First-principles data

* 3-layer WS2 with AbA BcB CaC stacking, sites lettered from the bottom, anions in capitals: optB86b-vdW (remark: not checked against measurements) perpendicular separation of neighbouring atomic planes across the gap between layers 1 and 2 from the bottom 3.070 Å, perpendicular separation of neighbouring atomic planes across the gap between layers 2 and 3 from the bottom 3.070 Å
* a 4-layer stack of InSe in AbbA BccB CbbC AccA stacking, sites lettered from the bottom, anions in capitals: rev-vdW-DF2 (remark: not checked against measurements) perpendicular separation of neighbouring atomic planes across the gap between layers 1 and 2 from the bottom 3.004 Å, perpendicular separation of neighbouring atomic planes across the gap between layers 2 and 3 from the bottom 3.073 Å, perpendicular separation of neighbouring atomic planes across the gap between layers 3 and 4 from the bottom 3.004 Å
* 5-layer stack of MoS2 in AbA BcB CbC BcB CaC stacking, sites lettered from the bottom, anions in capitals: rev-vdW-DF2 (remark: not checked against measurements) perpendicular separation of neighbouring atomic planes across the gap between layers 1 and 2 from the bottom 3.017 Å, perpendicular separation of neighbouring atomic planes across the gap between layers 2 and 3 from the bottom 3.040 Å, perpendicular separation of neighbouring atomic planes across the gap between layers 3 and 4 from the bottom 3.041 Å, perpendicular separation of neighbouring atomic planes across the gap between layers 4 and 5 from the bottom 3.018 Å
* WSe2/MoSe2/WSe2 trilayer with AbA BcB CbC stacking (bottom to top), sites lettered from the bottom, anions in capitals, strained to a common lattice: optB86b-vdW (remark: not checked against measurements) perpendicular separation of neighbouring atomic planes across the gap between layers 1 and 2 from the bottom 3.180 Å, perpendicular separation of neighbouring atomic planes across the gap between layers 2 and 3 from the bottom 3.181 Å
* 3-layer stack of BN in Ab Bc Cb stacking, sites lettered from the bottom, anions in capitals: r2SCAN+rVV10 perpendicular separation of neighbouring atomic planes across the gap between layers 1 and 2 from the bottom 3.280 Å, perpendicular separation of neighbouring atomic planes across the gap between layers 2 and 3 from the bottom 3.291 Å
* 8-layer stack of H-MoTe2 in AbA BcB CaC AbA BcB CaC AbA BcB stacking, sites lettered from the bottom, anions in capitals: LDA (remark: not checked against measurements) perpendicular separation of neighbouring atomic planes across the gap between layers 1 and 2 from the bottom 3.332 Å, perpendicular separation of neighbouring atomic planes across the gap between layers 2 and 3 from the bottom 3.336 Å, perpendicular separation of neighbouring atomic planes across the gap between layers 3 and 4 from the bottom 3.335 Å, perpendicular separation of neighbouring atomic planes across the gap between layers 4 and 5 from the bottom 3.335 Å, perpendicular separation of neighbouring atomic planes across the gap between layers 5 and 6 from the bottom 3.335 Å, perpendicular separation of neighbouring atomic planes across the gap between layers 6 and 7 from the bottom 3.336 Å